Calculated properties

At the PBEsol level, a chlorine-for-sulfur substitution (next to 1 Ca and 3 Mo) in CaMo6S8 (R-3) (substitution level 1/16) shows a substitutional energy of -0.15 eV.
At the PET-OMAD-S (machine-learned potential) level, In substituting for Al in PtNi3Al4 (I4/mmm) (1 in 16) shows a substitutional energy of 1.41 eV.
At the MACE-MPA-0 (machine-learned potential) level, a cobalt-for-rhodium substitution (site 1 of 2) in Ti6Rh7Al16 (Fm-3m) (substitution level 1/7) shows a substitutional energy of 0.80 eV.
At the SevenNet-0 (machine-learned potential) level, Si substituting for Ga (site 5 of 6) in Ga6NP3As2 (Pm) (1 in 12) shows a substitutional energy of -0.29 eV.
At the HSE06 level, a phosphorus-for-indium substitution in CuAu-type CuInS2 (substitution level 1/8) (remark: doubtful: it includes the strain energy of another functional's geometry) shows a substitutional energy of 3.43 eV.
At the r²SCAN+SOC level, a zinc-for-gallium substitution in Ba5InGa2 (Fmmm) (substitution level 1/8) shows a substitutional energy of 0.60 eV.
According to PBEsol, a beryllium-for-gallium substitution in 2H β-GaSe (substitution level 1/16) (remark: doubtful: it includes the strain energy of another functional's geometry) has a substitutional energy of 0.65 eV.
According to r2SCAN, a mercury-for-zinc substitution in Ba2ZnAl2 (C2/m) (substitution level 1/7) has a substitutional energy of -0.32 eV.